Calculated properties

a pair of neutral Sc and Re atoms in vacuum (head-on impact, CM-frame energies, lowest electronic state obtained) was studied in scalar-relativistic ωB97M-V (remark: not checked against measurements; lacks spin-orbit coupling, which matters here), where its distance of closest approach (at 1 eV) equals 1.779 Å, its distance of closest approach (at 3 eV) equals 1.659 Å, its distance of closest approach (at 10 eV) equals 1.482 Å, its distance of closest approach (at 30 eV) equals 1.291 Å and its distance of closest approach (at 100 eV) equals 1.055 Å. Within harmonic transition-state theory on r2SCAN+rVV10//rev-vdW-DF2, MoNF2* dissociation to MoF2* and N* on β-Mo2N(001) (Mo/N termination) (remark: the same calculation in rev-vdW-DF2 missed its lab check on barriers; the saddle has no imaginary mode on a rigid slab; the barrier may be too low, as DFT didn't follow the whole path) is found to have a log10 of the forward rate constant in s⁻¹ (200 °C) of -0.2, a log10 of the forward rate constant in s⁻¹ (300 °C) of 2.2, a log10 of the forward rate constant in s⁻¹ (400 °C) of 3.9 and a log10 of the backward rate constant in s⁻¹ (300 °C, per site at unit coverages) of 2.6. the dissociation of adsorbed CHNC(CH3)NC into adsorbed CNC(CH3)NC and H on Rh(111) was studied in harmonic transition-state theory on rev-vdW-DF2 (remark: this method missed its lab check on barriers; no saddle, as the path falls straight to the products), where its log10 of the forward rate constant in s⁻¹ (200 °C) equals 5.3, its log10 of the forward rate constant in s⁻¹ (300 °C) equals 6.8, its log10 of the forward rate constant in s⁻¹ (400 °C) equals 7.8 and its log10 of the backward rate constant in s⁻¹ (300 °C, per site at unit coverages) equals 2.2. H2 adsorbed on a full inhibitor layer of bis(dimethylamino)dimethylsilane (bound by SiMe2(NMe2)2 → SiC4H12N* + C2H6N*; 1.3 per nm²) on bare tungsten(110) (in-plane cell area 1.48 nm², pressure of the gas 10 Pa) was studied in transition-state theory on r2SCAN+rVV10 (remark: this method missed its lab check on layers' densities and losses), where its log10 of the equilibrium fractional coverage by the intact molecule, ignoring reactions (250 °C) equals -6.9. Within ωB97M-V//ωB97X-D3(BJ), the breakup of the free CoF⁺ molecular ion into atomic cobalt and F⁺ (remark: not checked against measurements) is found to have a dissociation energy at 0 K of 13.59 eV. Within DFT-HSE06, N on Ge's site next to a vacancy of Ge in diamond-cubic Ge [Fd-3m] (net spin 1 μB at charge 0 and 0 μB at charge -1) (remark: the spin is unsure; depends on the cell's size; such values missed their lab check) is found to have an emission width at 0 K (electron capture at charge 0) of 0.09 eV. NiBe (nickel beryllide) [#221] (r2SCAN-optimized geometry) was studied in DFT-HSE06 (remark: the lattice has imaginary phonons at 295 K in one or more functionals), where its ballistic conductance per area (across the (001) plane) equals 0.881 ×10¹⁵ S/m², its ballistic conductance per area (across the (110) plane) equals 0.814 ×10¹⁵ S/m² and its ballistic conductance per area (across the (111) plane) equals 0.821 ×10¹⁵ S/m². Within ωB97M(2) with measured sublimation enthalpies and rev-vdW-DF2's formation energy of the solid, the reaction Al(C2H5)3(g) + RuO4(g) → RuAl(s) + 3/2 C2H4(g) + 3/2 C2H6(g) + 2 O2(g) (remark: the same calculation in ωB97M-V missed its lab check) is found to have a reaction enthalpy at 298 K of 1.54 eV. PbTiO3 with the perovskite structure (space group P4mm, zero stress, pseudocubic axes with a ≤ b ≤ c) was studied in DFT-PBEsol (remark: functionals give different forms of the perovskite cell), where its lattice constant a equals 3.861 Å, its lattice constant b equals 3.861 Å, its lattice constant c equals 4.264 Å and its volume per formula unit equals 63.56 Å³. Within DFT-r2SCAN, Ca-doped wurtzite AlN with 18.8% cation substitution and compensating N vacancies on 6.25% of N sites (fully relaxed Al39Ca9N45 supercell, one special quasi-random structure) (remark: the same calculation in r2SCAN+rVV10 missed its lab check) is found to have an electromechanical coupling kt² of 4.9 %. dissociative electron attachment to gas-phase MnOF2 yielding O⁻ and MnF2 was studied in CCSD(T)//ωB97X-D3(BJ) (remark: not checked against measurements; some of this molecule's thresholds have a large triples correction; spin-contaminated), where its thermochemical threshold energy at 0 K equals 1.24 eV. (Mg, Zr)-codoped w-AlN with Mg on 25% and Zr on 25% of cation sites (zero stress, one Al24Mg12Zr12N48 special quasirandom structure (SQS), single-domain) was studied in DFT-PBEsol (remark: not checked against measurements), where its piezoelectric constant e33 equals 3.47 C/m², its piezoelectric constant e31 equals -0.76 C/m², its piezoelectric constant e15 equals -0.26 C/m² and its piezoelectric constant e31,f of a clamped film equals -3.84 C/m².